Simulation summary

Q: What does HSE06 ΔSCF on r2SCAN+rVV10 geometries give for a surface Al atom (bonded to 4 O, and to F of the adsorbate; 1.1 Å below the adsorbate-free surface's top heavy atom) beside reacted HF (split into F (on Al) and H (on O)) on amorphous Al₂O₃ surface with OH at an areal density of 7.2 nm⁻² (coverage 0.90 per nm²) (remark: its lab check passed, but had no case like this; one small patch, and a learned potential made the glass; the surface is metastable, as it has a lower form; its calibration, in a metal, may not carry over; other products may be lower)?
A: The BE(Al 2p3/2) relative to E_vac of the surface prior to adsorption (single-line experimental calibration) is 79.98 eV.

Task: estimate the r2SCAN ΔSCF on r2SCAN+rVV10 geometries result for a surface Al atom (bonded to 6 Ni and 3 Al, and to O of the adsorbate; 0.2 Å above the adsorbate-free surface's top heavy atom) beside intact adsorbed N2O on pristine NiAl(110) (coverage 1.08 per nm²) (remark: its lab check passed, but had no case like this; its calibration, in a metal, may not carry over; at best metastable, as a reacted form is lower).
Answer: BE(Al 2p3/2) relative to the Fermi edge with single-line experimental calibration 72.66 eV